DFT results

| Crystal | Space group | Case | Functional | Maximum dynamically screened moment of a d shell in the paramagnetic state [Bohr magnetons] | Largest instantaneous d-shell magnetic moment [Bohr magnetons] | Mass enhancement m*/m |
|---|---|---|---|---|---|---|
| Ti4Mn3Pd | P4/mmm | +0.8% uniaxial strain along [110] | PBEsol+DMFT | 0.714 | 2.105 | 1.468 |